DFT results

Formula, Space group, System, Theory, Remark, Result, expt.
rhombohedral In2 N1 Ti2, R-3m, -, DFT-PBEsol, without LO-TO splitting, highest optical phonon frequency at Γ 590 cm⁻¹, -
damiaoite (PtIn2), -, "Ge substitutional on In (Ge(In)), 1 in every 16 substituted", r2SCAN+SOC, -, electronic density of states near the Fermi level (within about 0.4 eV) 0.407 states/eV per atom, -
MgZn3SSe3, P3m1, "(11-20) surface, 4.0 Å film", HSEsol, -, calculated Eg 3.90 eV, -
gamma-CuTi-type TiAg(101) surface, -, slab thickness = 8.1 Å, DFT-r2SCAN, -, work function 4.13 eV, -
orthorhombic As2 Ga1 In1(010) surface, Pmc2_1, slab thickness = 21.6 Å, DFT-r2SCAN, -, ionization energy 4.92 eV, -
Ti2Co3Al3, P4mm, "Zn substituting for Al (12-fold site), 1 in 12", DFT-r2SCAN, -, lattice parameter along the a axis 3.757 angstrom; unit cell dimension c 7.423 angstrom; average of the 12 shortest interatomic distances from the doping site 2.739 angstrom; relative variation of the volume per atom -0.245 %, -
YIr2B2, Fddd, "(010) surface, 9.2 Å film", HSE12, -, calculated Eg 0.00 eV, -
tetragonal Mn1 Ta2(001) surface, I4/mmm, slab thickness = 19.3 Å, DFT (LDA), -, calculated Eg 0.00 eV, -
SrPdTe, P-6m2, "neutral Pd-on-Te antisite (site 1 of 2), 36-atom cell, from the pure elements", DFT-r2SCAN, -, ΔEf 2.72 eV, -
monoclinic Ba2 H1 I1 O1(100) surface, C2/m, slab thickness = 18.2 Å, r2SCAN+D3(BJ)-ATM, -, calculated Eg 3.46 eV, -
monoclinic Cu1 Se2 Te2, C2/c, -, mBEEF, -, calculated Eg 0.00 eV, -
monoclinic Co2 Ir1(001) surface, C2/m, slab thickness = 11.6 Å, DFT-PBEsol, -, magnetization M 1.15 μB/atom, -
rhombohedral P1 Te2 Ti2, R-3m, "nanosheet, 2 monolayers", DFT (LDA), -, work function 5.20 eV, -
HfSTe, P21/m, -, sX-LDA, -, calculated gap between the highest occupied and lowest unoccupied levels 0.000 eV, -
monoclinic Cd2 Se2 Te3 Zn3(010) surface, Cm, slab thickness = 6.4 Å, N12-SX, -, calculated smallest valence-to-conduction band gap at the same k-point 2.496 eV, -
orthorhombic Ge6 Ta9 V1, Amm2, "neutral Ta-on-Ge antisite (Ta(Ge)) (site 1 of 4), 32 atoms per supercell, pure elements as reference", PET-OMat-S (machine-learned potential), -, ΔEf 2.04 eV, -
monoclinic Ag1 Pt3 Ta1, Cm, -, DFT-r2SCAN, -, formation energy per atom -0.45 eV atom⁻¹, -
tetragonal Ag1 Mg1 Zn2, I4/mmm, -, DFT-HSE06, -, electronic density of states near the Fermi level (within about 0.4 eV) 0.248 states/eV per atom, -
monoclinic S4 Te1 Zr1, P2/m, "nanosheet, 4 monolayers", r2SCAN+rVV10, -, EA 4.88 eV, -
monoclinic Pt3 S1 Se2 Te3, Cm, -, rVV10, -, electronic density of states near the Fermi level (within about 0.2 eV) 0.312 states/eV per atom, -
rhombohedral Bi1 F6 In1, R-3, -, DFT (LDA), -, hole conductivity effective mass (directional harmonic mean) 1.279 m_0, -
rhombohedral Mg1 Pb1 S2(11-20) surface, R-3m, slab thickness = 3.9 Å, DFT-r2SCAN, -, EA 2.46 eV, -
Zr2Mo3Si4, P21/c, -, DFT-PBEsol, -, atomic volume 15.4 Å^3/atom, -
orthorhombic Pd1 Sc1, Cmcm, -, DFT-HSE06, -, calculated Eg 0.00 eV, "Pd1 Sc1 (CsCl type, Pm-3m): band gap 0 eV (a metal, no gap)"
V3Cu, Pm-3n, "neutral V-on-Cu antisite, 32-atom cell, V-rich", PET-OMat-S (machine-learned potential), -, ΔEf -0.04 eV, -
rhombohedral C4 Mo1 N1 Ti4, R-3m, "O substitutional on N (O(N)), 1 in every 4 substituted", DFT-PBEsol, -, energy of substitution -1.67 eV, -
monoclinic Al1 Ba1 La1 S4, P2_1/m, "Zr substitutional on La (Zr(La)), 1 in every 4 substituted", DFT-PBEsol, -, lattice parameter along the a axis 6.562 angstrom; b 6.562 angstrom; unit cell dimension c 8.354 angstrom; average of the 6 shortest interatomic distances from the doping site 2.653 angstrom; relative variation of the volume per atom -1.849 %, -
orthorhombic molybdenum hemicarbide, -, "Si substitutional on C (Si(C)), with 25% silicon", MS2, -, electronic density of states near the Fermi level (within about 0.4 eV) 0.625 states/eV per atom, -
hexagonal Ge3 N1 Zr5, P6_3/mcm, "Hf substitutional on Zr (Hf(Zr)) (8-fold site), with 5% hafnium", HISS, -, electronic density of states near the Fermi level (within about 0.4 eV) 0.326 states/eV per atom, -
monoclinic Sr2GeO4 (strontium orthogermanate), P2_1/c, -, DFT (LDA), doubtful: it includes the strain energy of another functional's geometry, formation energy per atom -2.90 eV atom⁻¹, -
monoclinic Mg4 S2 Se1 Sn1 Te2, Pm, -, DFT-r2SCAN, -, average bond length from S to its 6 closest atoms 2.739 angstrom; average bond length from Se to its 6 closest atoms 2.828 angstrom, -
cubic In4 P3 Sb1, P-43m, -, DFT-PBEsol, -, atomic volume 27.6 Å^3/atom, -